Pd6AlBBi (P-6), neutral Pd vacancy (10-fold site), 27-atom cell by GGA-PBEsol => density of electronic states g(E) within roughly 0.4 eV on either side of the Fermi level 0.353 states/eV per atom
LiYAlSi2 (Imm2), neutral Li-on-Al antisite defect (LiAl), supercell size: 35 atoms by GGA-PBE => density of electronic states g(E) within roughly 0.4 eV on either side of the Fermi level 0.445 states/eV per atom
TaNbGa6 (C2/m), neutral Ga vacancy (next to 8 Ga, 1 Nb and 3 Ta), 24-atom cell by GGA-PBE => density of electronic states g(E) within roughly 0.4 eV on either side of the Fermi level 0.313 states/eV per atom
Ta4W2CN5 (Pm) by GGA-PBEsol => density of electronic states g(E) within roughly 0.4 eV on either side of the Fermi level 0.263 states/eV per atom
HfZrTiN3 (C2), F incorporated on the N sublattice (FN) (site 2 of 3), substituted fraction x = 1/15 by DFT-LDA => density of electronic states g(E) within roughly 0.4 eV on either side of the Fermi level 0.398 states/eV per atom
TiTaMo6 (P4/mmm), Mg incorporated on the Ti sublattice (MgTi), substituted fraction x = 1/4 by MS2 => density of electronic states g(E) within roughly 0.4 eV on either side of the Fermi level 0.703 states/eV per atom
Cu2Sb (P4/nmm), Sn incorporated on the Sb sublattice (SnSb), x_Sn = 12.5% by GGA-PBE => density of electronic states g(E) within roughly 0.4 eV on either side of the Fermi level 0.308 states/eV per atom
In5Sn (R32), neutral O interstitial, under +2% of biaxial strain in the (0001) plane, 24-atom cell by GGA-PBEsol => density of electronic states g(E) within roughly 0.4 eV on either side of the Fermi level 0.478 states/eV per atom
NbSnS2 (P6_3/mmc), neutral Nb-site vacancy (VNb), supercell size: 32 atoms by GGA-PBEsol => density of electronic states g(E) within roughly 0.4 eV on either side of the Fermi level 0.459 states/eV per atom
Zr4Co7Si6 (Im-3m) by r²SCAN => density of electronic states g(E) within roughly 0.4 eV on either side of the Fermi level 0.513 states/eV per atom
TaTiCN (P4/mmm), Zr substituting for Ti, 1 in 8 by GGA-PBEsol => density of electronic states g(E) within roughly 0.4 eV on either side of the Fermi level 0.349 states/eV per atom
CoAu (P4/mmm) by GGA-PBE => density of electronic states g(E) within roughly 0.4 eV on either side of the Fermi level 1.226 states/eV per atom, spin polarization P close to the Fermi level -76.26 %, largest single-site spin moment (m_max) 1.716 μB
Mo4FeCoB4 (P4/m), Ga substituting for B, 25% Ga by LAK => density of electronic states g(E) within roughly 0.4 eV on either side of the Fermi level 0.496 states/eV per atom, spin polarization P close to the Fermi level -0.50 %, net spin magnetic moment per cell 4.169 μB, largest single-site spin moment (m_max) 2.751 μB
Si3CGe2 (I-4m2), Al substituting for Si (next to 4 Ge), 6.67% Al by GFN1-xTB (tight binding) => density of electronic states g(E) within roughly 0.4 eV on either side of the Fermi level 0.176 states/eV per atom
MoReS2Te2 (Imm2), neutral Re-site vacancy (VRe), supercell size: 24 atoms by optB88-vdW => density of electronic states g(E) within roughly 0.4 eV on either side of the Fermi level 0.414 states/eV per atom
Nb2VCN2 (Amm2) by r²SCAN => density of electronic states g(E) within roughly 0.4 eV on either side of the Fermi level 0.487 states/eV per atom